Ag2CuSbS4 [I-42m], P substituting for S, 1 in 16 | r2SCAN | substitution energy: 1.07 eV
Ti2MnIr2CuGa2 [P-4m2], neutral Ir-on-Cu antisite, 32-atom cell, from the pure elements | rev-vdW-DF2 (remark: doubtful: it includes the strain energy of another functional's geometry) | formation energy: -0.68 eV
PBr5 [Pbcm] | r²SCAN0 | calculated widest gap near the Fermi level: 3.622 eV | calculated gap between filled and empty levels: 3.622 eV
La2Zr2O7 [Fd-3m], H substituting for O (next to 4 La), 1 in 28 | r2SCAN | net spin moment of the cell: 1 μB | largest spin moment on one atom: 0.066 μB
Sr₄AuZn₃ [Pmm2, #25], neutral Zn vacancy (site 3 of 3), 32-site supercell | r2SCAN | largest shift of a host atom: 0.156 Å
Sn₂HgBi₂ [P1̄, #2], (001) surface, film thickness 23.0 Å | HSE12 (remark: doubtful) | density of states within about 0.2 eV of the Fermi level: 0.412 states/eV per atom
Sb4Te3 [C2/m], Mo substituting for Sb (site 4 of 4), 1 in 24 | r²SCAN+rVV10 | net spin moment of the cell: 2.992 μB | largest spin moment on one atom: 2.343 μB
L12 FePt₃ | HSE06 | calculated band gap: 0.00 eV
NbS₂H [R3m, #160], 2D slab, N = 3 layers | rev-vdW-DF2 | cleavage energy: 0.36 J/m²
In₃S₄ [P1̄, #2], Se at the S position (5-fold site), 1/20 substitution | LDA (remark: doubtful: it includes the strain energy of another functional's geometry) | substitution energy: 0.37 eV
Ta₃MoN₂ [P3m1, #156], P at the N position (next to 6 Ta), 1/8 substitution | r²SCAN+SOC | density of states within about 0.4 eV of the Fermi level: 0.518 states/eV per atom
HgSb2, (110) film, about 10 Å thick, with As for the outermost Sb | r2SCAN | work function: 4.75 eV
Ir₅Ge₇ [I4mm, #107], Ru at the Ir position (5-fold site), 1/15 substitution | HSE06 | density of states within about 0.4 eV of the Fermi level: 0.343 states/eV per atom
Ir3Ni [Pmmm], neutral Ni-on-Ir antisite (next to 10 Ir and 2 Ni), 32-atom cell, Ir-rich | HSE06 (remark: doubtful: it includes the strain energy of another functional's geometry) | formation energy: 0.29 eV
KLiO [Cmce, #64], (001) surface, film thickness 12.8 Å | r²SCAN+D3(BJ)-ATM | electron affinity: 1.76 eV
CdGeN₂ [I4̄2d, #122], (110) surface, film thickness 8.6 Å | r²SCAN+D3(BJ) | calculated band gap: 1.18 eV
CaAg₂Ga [R3̄m, #166], (101̄0) surface, film thickness 5.2 Å | LDA (remark: doubtful: it includes the strain energy of another functional's geometry) | surface energy: 0.87 J/m²
Co₄SnSb₁₂ [Im3̄, #204], neutral Co vacancy, 34-site supercell | HSE06 | density of states within about 0.4 eV of the Fermi level: 0.274 states/eV per atom
RuCoNi [Pmm2] | MACE-MPA-0 (machine-learned potential) | formation energy: 0.11 eV per atom
Sc₅Co₄Cu [P4/mmm, #123] | SevenNet-l3i5 (machine-learned potential) | volume: 15.7 Å³ per atom
Pb₄Se₃Te [P4/mmm, #123], (110) surface, film thickness 12.4 Å | HSE06 | mean distance to the nearest neighbour: 2.882 Å | distance between the film's outermost nuclei: 10.01 Å | shortest distance between two atoms: 2.812 Å
YHfIr₂ [Immm, #71] | r2SCAN | lattice constant a: 4.615 Å | lattice constant b: 4.617 Å | lattice constant c: 6.966 Å | density: 14.59 g/cm³ | mean distance to the nearest neighbour: 2.891 Å | mean distance from Y to its 14 nearest neighbours: 3.082 Å
YSeF [P63/mmc], (11-20) surface, 7.9 Å film | vdW-DF2 | electron affinity: 3.69 eV
CsCuAs [C2/m, #12], neutral Cu antisite on the As site, 36-site supercell | LDA | density of states within about 0.4 eV of the Fermi level: 0.608 states/eV per atom